Computed values

Cu₂TiZn₃ (P6₃/mmc)
functional: r2SCAN
CIELAB lightness: 72
redness (a*): 6
CIELAB b* (+ yellow, − blue): 0.00
chroma (C*ab): 6

LaPd6Sn4 (P-6m2)
functional: r2SCAN
optical reflectivity R at 450 nm: 46 %
optical reflectivity R at 550 nm: 52 %
optical reflectivity R at 633 nm: 52 %
optical reflectivity R at 650 nm: 51 %

CdCu₂ Laves phase (P6₃/mmc)
functional: r2SCAN
⟨q_Bader⟩(Cu): -0.15 e
⟨q_Bader⟩(Cd): 0.29 e

AlF₁₂Na₆ (R3̄)
functional: r2SCAN
CBM effective mass: 3.80 m_0

TlNO2 (P3121)
functional: r2SCAN
formation enthalpy: -0.4 eV atom⁻¹
lab value: TlNO2 (cubic, Pm-3m): formation enthalpy -142 kJ/mol (298 K)

Ga₃SiSr₃ (C2/m)
functional: r2SCAN
average interband contribution to Im(ε) in the 800–2500 nm range: 20

F₁₁Sn₂Sr (Cmmm)
functional: r2SCAN
VBM offset between the two spin channels: 0.00 eV
energy separation between the spin-up and spin-down conduction band minima: 3.09 eV

Ag₄In₅Sr₂ (Fmmm)
functional: r2SCAN
mean atomic volume: 25 Å3/atom